Q: What does a thermal average over PBEsol's bands (fitted to HSE06's, with spin-orbit coupling) give for α-SnS in Pnma (carriers: electrons)?
A: The electrons' conductivity mass on HSE06's bands is 0.285 mₑ.

Task: estimate the a thermal average over PBEsol's bands (fitted to HSE06's) result for Zn2GeSiN4 in I-4 (carriers: electrons).
Answer: electrons' conductivity mass on HSE06's bands 0.285 mₑ

Task: estimate the a thermal average over PBEsol's bands (fitted to HSE06's) result for CuCdZnAlTe4 in I-4 (carriers: electrons).
Answer: electrons' conductivity mass on HSE06's bands 0.139 mₑ

Task: estimate the a thermal average over PBEsol's bands (fitted to HSE06's) result for SiC in P42/mnm (carriers: electrons).
Answer: electrons' conductivity mass on HSE06's bands 0.356 mₑ

Q: What does a thermal average over PBEsol's bands (fitted to HSE06's, with spin-orbit coupling) give for rhombohedral TlYS2 in R-3m (carriers: both)?
A: The electrons' conductivity mass on HSE06's bands is 0.957 mₑ.

Q: What does a thermal average over PBEsol's bands (fitted to HSE06's, with spin-orbit coupling) give for hexagonal WSeS in P-6m2 (carriers: electrons)?
A: The electrons' conductivity mass on HSE06's bands is 0.478 mₑ.

Task: estimate the a thermal average over PBEsol's bands (fitted to HSE06's) result for delafossite AgInO2.
Answer: electrons' conductivity mass on HSE06's bands 0.339 mₑ

Task: estimate the a thermal average over PBEsol's bands (fitted to HSE06's, with spin-orbit coupling) result for rhombohedral TlAlO2 in R32 (carriers: electrons).
Answer: electrons' conductivity mass on HSE06's bands 0.604 mₑ

Q: What does a thermal average over PBEsol's bands (fitted to HSE06's) give for trigonal AlTe in P-3m1 (carriers: electrons)?
A: The electrons' conductivity mass on HSE06's bands is 0.413 mₑ.

Q: What does a thermal average over PBEsol's bands (fitted to HSE06's, with spin-orbit coupling) give for tetragonal Cd4BeTe5 in I-4?
A: The electrons' conductivity mass on HSE06's bands is 0.129 mₑ.

Q: What does a thermal average over PBEsol's bands (fitted to HSE06's, with spin-orbit coupling) give for hexagonal WMoSe4 in P-6m2 (carriers: electrons)?
A: The electrons' conductivity mass on HSE06's bands is 0.587 mₑ.

Task: estimate the a thermal average over PBEsol's bands (fitted to HSE06's, with spin-orbit coupling) result for rhombohedral BeAlPTe in R3m (carriers: electrons).
Answer: electrons' conductivity mass on HSE06's bands 0.356 mₑ

Q: What does a thermal average over PBEsol's bands (fitted to HSE06's, with spin-orbit coupling) give for cubic BSb (carriers: both)?
A: The electrons' conductivity mass on HSE06's bands is 0.331 mₑ and the holes' conductivity mass on HSE06's bands is 0.316 mₑ.

Task: estimate the a thermal average over PBEsol's bands (fitted to HSE06's) result for tetragonal CuHgZnAlS4 in I-4 (carriers: electrons).
Answer: electrons' conductivity mass on HSE06's bands 0.222 mₑ

Task: estimate the a thermal average over PBEsol's bands (fitted to HSE06's) result for tetragonal BaSrB4C4 in I422 (carriers: electrons).
Answer: electrons' conductivity mass on HSE06's bands 0.726 mₑ

Q: What does a thermal average over PBEsol's bands (fitted to HSE06's) give for Ag2BeGeSe4 in I-4 (carriers: electrons)?
A: The electrons' conductivity mass on HSE06's bands is 0.172 mₑ.

Task: estimate the a thermal average over PBEsol's bands (fitted to HSE06's) result for trigonal Al4C3 in P-3m1 (carriers: electrons).
Answer: electrons' conductivity mass on HSE06's bands 0.264 mₑ

Task: estimate the a thermal average over PBEsol's bands (fitted to HSE06's) result for beta-Ga2O3 in C2/m (carriers: electrons).
Answer: electrons' conductivity mass on HSE06's bands 0.280 mₑ

Task: estimate the a thermal average over PBEsol's bands (fitted to HSE06's) result for cuprite (Cu2O) (carriers: electrons).
Answer: electrons' conductivity mass on HSE06's bands 0.872 mₑ

Q: What does a thermal average over PBEsol's bands (fitted to HSE06's) give for cubic PdO2 in Fd-3m (carriers: electrons)?
A: The electrons' conductivity mass on HSE06's bands is 1.106 mₑ.

Task: estimate the a thermal average over PBEsol's bands (fitted to HSE06's) result for orthorhombic B2AsP in Pmn2_1.
Answer: electrons' conductivity mass on HSE06's bands 0.305 mₑ

Task: estimate the a thermal average over PBEsol's bands (fitted to HSE06's) result for orthorhombic SiSeS in Pmmn (carriers: electrons).
Answer: electrons' conductivity mass on HSE06's bands 0.369 mₑ

Q: What does a thermal average over PBEsol's bands (fitted to HSE06's, with spin-orbit coupling) give for 3R-MoS2 in R3m (carriers: electrons)?
A: The electrons' conductivity mass on HSE06's bands is 0.639 mₑ.

Task: estimate the a thermal average over PBEsol's bands (fitted to HSE06's) result for tetragonal ZnGa2GeAs4 in I-42m (carriers: electrons).
Answer: electrons' conductivity mass on HSE06's bands 0.067 mₑ

Task: estimate the a thermal average over PBEsol's bands (fitted to HSE06's) result for trigonal CsSb3O8 in P-3m1 (carriers: electrons).
Answer: electrons' conductivity mass on HSE06's bands 0.465 mₑ

Q: What does a thermal average over PBEsol's bands (fitted to HSE06's) give for tetragonal ZnH2 in P4_2/mnm (carriers: electrons)?
A: The electrons' conductivity mass on HSE06's bands is 0.279 mₑ.

Q: What does a thermal average over PBEsol's bands (fitted to HSE06's) give for trigonal AlSiCN in P3m1 (carriers: electrons)?
A: The electrons' conductivity mass on HSE06's bands is 0.428 mₑ.

Task: estimate the a thermal average over PBEsol's bands (fitted to HSE06's, with spin-orbit coupling) result for 2H-MoSe2 in P6_3/mmc.
Answer: electrons' conductivity mass on HSE06's bands 0.590 mₑ

Q: What does a thermal average over PBEsol's bands (fitted to HSE06's) give for tetragonal CuAlS2 in P-42c?
A: The electrons' conductivity mass on HSE06's bands is 0.269 mₑ.

Q: What does a thermal average over PBEsol's bands (fitted to HSE06's) give for rhombohedral RbTlO2 in R-3m (carriers: electrons)?
A: The electrons' conductivity mass on HSE06's bands is 0.313 mₑ.

Task: estimate the a thermal average over PBEsol's bands (fitted to HSE06's) result for chalcopyrite CuBS2 (carriers: electrons).
Answer: electrons' conductivity mass on HSE06's bands 0.414 mₑ

Task: estimate the a thermal average over PBEsol's bands (fitted to HSE06's) result for 1T-ZrSe2 in P-3m1.
Answer: electrons' conductivity mass on HSE06's bands 0.506 mₑ